When SbN9 in R-3 is calculated with GW (G0W0 from HSE06), the theoretical Eg (direct) is 5.342 eV and the median photon energy of the optical transitions is 8.346 eV.
When SnGeSeTe in Pm (biaxial ε∥ = -1.5%, (001) plane) is calculated with DFT (LDA) (remark: doubtful: the gap is so narrow that the bands may be crossed or inverted), the theoretical Eg (direct) is 0.557 eV.
When C2H6Zn in P21/c is calculated with evGW@r²SCAN, the theoretical Eg (direct) is 7.735 eV.
We ran optB86b-vdW on C20H13Br2As in P-1 and found that its theoretical Eg (direct) is 3.023 eV.
We ran DD-RSH-CAM on hexagonal SrNiO3 in P63/mmc and found that its theoretical Eg (direct) is 4.384 eV.
We ran DFT (LDA) on Sb2STe2 in Cm and found that its theoretical Eg (direct) is 0.490 eV.
We ran DD-r²SCANH on HgSe in P3221 (uniaxially strained by +2.4% along [1-100]) and found that its theoretical Eg (direct) is 2.242 eV. Experiment gives unstrained HgSe (F-43m) a band gap of 0.0 eV (zero-gap material).
When Sn4Pb2STe5 in P3m1 (uniaxially strained by +1.5% along [11-20]) is calculated with DFT-HSE06, the theoretical Eg (direct) is 0.577 eV.
When zinc-blende SiGe in F-43m is calculated with DFT-HSE06, the theoretical Eg (direct) is 2.569 eV and the directionally averaged hole effective mass (harmonic mean) is 0.165 m_0.
We ran DFT-HSE06 on B7NAs6 in I-4m2 (in the unit cell of B7NP6) and found that its theoretical Eg (direct) is 0.646 eV.
When AgAlS2 in P3m1 is calculated with DFT-PBEsol, the theoretical Eg (direct) is 1.882 eV. When AgAlS2 (chalcopyrite, I-42d) is measured, the band gap is 3.13 eV.
When ZnSc2GeN4 in I-42m (on the lattice of ZnIn2GeN4) is calculated with B1WC, the theoretical Eg (direct) is 3.889 eV.
When C4H6I2N2Zn in Cmcm is calculated with RS-DDH, the theoretical Eg (direct) is 6.703 eV.
We ran HSE06@PBE on AgGaS2 in I-42d (in the unit cell of AgGaSe2) and found that its theoretical Eg (direct) is 1.805 eV. As measured, unstrained AgGaS2 (I-42d) has a band gap of 2.56 eV.
When Bi2Sb4SeTe8 in Cm (biaxial ε∥ = +2.4%, (001) plane) is calculated with DFT (LDA) (remark: doubtful: the gap is so narrow that the bands may be crossed or inverted), the theoretical Eg (direct) is 0.133 eV.
When C3IN in P21/m is calculated with DFT-r2SCAN, the theoretical Eg (direct) is 3.612 eV.